DFT results

Crystal & Case & Method & Remark & (+1/0) charge transition level above the a-In2O3 VBM [eV] & Separation between the amorphous In2O3 conduction-band edge and the +1/0 trap level, E_C − E_t [eV] & (+1/0) charge transition level above the a-HfO2 VBM [eV] & Separation between the amorphous HfO2 conduction-band edge and the +1/0 trap level, E_C − E_t [eV] \\
\hline
oxygen vacancy near the a-HfO2/a-In2O3 interface & within a-HfO2, 5.4 Å beyond interface 1, first shell of 2 Hf & HSE06 & one site in one model; one charge is only metastable; this method missed its lab check & 2.97 & -0.94 & 3.23 & 2.32 \\